With r2SCAN meta-GGA, we obtain for La$_{2}$MgZn$_{3}$Ge$_{4}$ in P$\bar{4}$m2, No. 115 a field gradient Vzz (La) of 3.22 ×10²¹ V/m², a field gradient's asymmetry (La) of 0.24, a quadrupole coupling size (La) of 16.0 MHz, a highest NQR line (La) of 3.41 MHz, a field gradient Vzz (Mg) of -0.72 ×10²¹ V/m² and a field gradient's asymmetry (Mg) of 0.00. Calculations on TaFe$_{4}$Al$_{3}$ in P4/mmm, No. 123 with r2SCAN meta-GGA yield a shear modulus of 107 GPa, a Young's modulus of 261 GPa, a Poisson ratio of 0.21, a density of 7.83 g/cm³, a hydrostatic bulk modulus of 152 GPa and a universal anisotropy index of 0.22. Calculations on Mg$_{14}$InSn in P4/mmm, No. 123 with r2SCAN meta-GGA yield a states at the Fermi level of 0.34 per eV per atom. Calculations on La$_{2}$Zn$_{6}$In in P$\bar{3}$m1, No. 164 with r2SCAN meta-GGA yield a shear modulus of 21.2 GPa, a Young's modulus of 57.5 GPa, a Poisson ratio of 0.36, a density of 7.10 g/cm³, a hydrostatic bulk modulus of 67.2 GPa and a universal anisotropy index of 3.2. With r2SCAN+rVV10, we obtain for Ba$_{2}$BiUS$_{6}$ in C2/m, No. 12 a volume of 28 Å³/atom. Calculations on MgRuIr$_{2}$Ga$_{4}$ in R$\bar{3}$m, No. 166 with r2SCAN meta-GGA yield a width of hyperbolic range of 0.06 eV and a mean interband ε2 from 800 to 2500 nm of 22. With r2SCAN+rVV10, we obtain for Ba$_{8}$As$_{4}$Br$_{3}$Cl in R$\bar{3}$m, No. 166 a distance to the next valence band of 0.00 eV. With r2SCAN meta-GGA, we obtain for TaV$_{5}$Pt$_{2}$ in P$\bar{4}$m2, No. 115 an interband ε2 (3 eV) of 16 and an interband ε2 (5 eV) of 11. Calculations on USe₂Cl in Cmcm with r2SCAN+rVV10 yield a states at the Fermi level per eV per atom of its element (U 6d) of 0.064, a states at the Fermi level per eV per atom of its element (U 5f) of 0.87, a states at the Fermi level per eV per atom of its element (Se 4p) of 0.21 and a states at the Fermi level per eV per atom of its element (Cl 3p) of 0.032. Calculations on C$_{4}$H$_{12}$Cl$_{3}$CuN$_{2}$ in C2/c, No. 15 with r2SCAN+rVV10 yield an electron density of states mass of 0.86 m_e, an effective density of conduction states at 300 K of 2e+19 per cm³, a distance to the next conduction band of 0.52 eV, a hole mass of 34 m_e, a hole density of states mass of 22 m_e and an effective density of valence states at 300 K of 2.5e+21 per cm³. With r2SCAN meta-GGA, we obtain for Sr2Pt3AlGe4 in P-4m2 a quadrupole coupling size (Al) of 5.83 MHz and a highest NQR line (Al) of 1.75 MHz. Calculations on BaSr$_{3}$Zn$_{2}$ in P4mm, No. 99 with r2SCAN meta-GGA yield a bulk modulus of 18 GPa. Calculations on VFeNi$_{2}$ in P4/mmm, No. 123 with r2SCAN meta-GGA yield an interband ε2 (0.5 eV) of 66, an interband ε2 (0.75 eV) of 37, an interband ε2 (1 eV) of 34, an interband ε2 (1.25 eV) of 41, an interband ε2 (1.5 eV) of 44 and an interband ε2 (2 eV) of 43. With r2SCAN+rVV10, we obtain for Lu$_{2}$NBr$_{3}$ in C2/m, No. 12 a field gradient Vzz (N) of 1.95 ×10²¹ V/m², a field gradient's asymmetry (N) of 0.35, a quadrupole coupling size (N) of 0.963 MHz and a highest NQR line (N) of 0.808 MHz. With r2SCAN+rVV10, we obtain for C$_{25}$H$_{32}$F$_{6}$NO$_{2}$PRu in P1, No. 1 an electrons per atom (filled shells, N 2p) of 3.8, a band centre from the valence band top (filled shells, N 2p) of -4.88 eV, an electrons per atom (filled shells, H 1s) of 0.7, a band centre from the valence band top (filled shells, H 1s) of -5.27 eV, an electrons per atom (filled shells, Ru 4d) of 6.8 and a band centre from the valence band top (filled shells, Ru 4d) of -1.02 eV. Calculations on Ca$_{3}$Rh$_{8}$B$_{6}$ in Fmmm, No. 69 with r2SCAN meta-GGA yield a states at the Fermi level of 0.27 per eV per atom.